Simulation summary

ordered Ga0.5Al0.5P0.5Sb0.5 (R3m) | DFT-PBEsol | volume 24.3 Å³/atom
W3MoS6Te2 (Pm) | DFT-PBE | hole effective mass mh* harmonically averaged over directions 0.883 m_0
ordered Cd0.8Hg0.2S (11-20) surface (R3m), 8.4 Å film | DFT-PBE | ionisation energy 5.91 eV
ZrS2 (P-3m1), sheet, 5 layers | PBE+D3(BJ) | electron affinity (EA) 5.42 eV
ordered Si0.5Ge0.5C, sheet | DFT-HSE06 | ionisation energy 5.40 eV
BiSbTe3 (R3m), sheet, 1 layer | PBE+D3(BJ) | energy of cleavage 0.48 J/m²
IrPtAu2 (11-20) surface (P-6m2), 8.3 Å film | DFT-PBE (remark: doubtful) | density of states within about 0.2 eV of the Fermi energy 1.119 states/eV per atom
ordered PtS0.5Se1.5 (P3m1), substitutional iodine on the selenium site (I_Se) (site 3 of 3), 8.33% I | SCAN | density of states within about 0.4 eV of the Fermi energy 0.248 states/eV per atom
BAlPSb (R3m) | DFT-PBEsol | volume 19.3 Å³/atom
HfVO4 (Pmn21) | r2SCAN+rVV10 | theoretical widest DOS gap near the Fermi level EF 0.681 eV | theoretical HOMO-LUMO gap 0.681 eV
NaLaTi2O6 (Cmmm) | MACE-MPA-0 (machine-learned potential) | volume 11.9 Å³/atom
CsCl-type LaHg (Pm-3m) | rSCAN (remark: doubtful) | density of states within about 0.4 eV of the Fermi energy 1.073 states/eV per atom
BiCuSeO (100) surface (P4/nmm), 3.9 Å film | DFT-HSE06 | theoretical smallest valence-to-conduction band gap at the same k-point 1.391 eV
Li4PH (I41/a), (001) surface, 9.0 Å film | HSE06@PBE | ionisation energy 3.85 eV
ordered W0.5Mo0.5O2 (010) surface (Cmmm), 10.5 Å film | DFT-PBEsol | WF 5.14 eV
ordered AgBr0.5I0.5 (P4mm) | PBEsol+D3(BJ) | theoretical energy gap 0.82 eV